Computed values

cubic PaAs(100)/tetragonal BaMoO4(001)
functional: r2SCAN+rVV10
remark: this method failed a lab check: work of separation
work of separation W_sep: 1.61 J m⁻²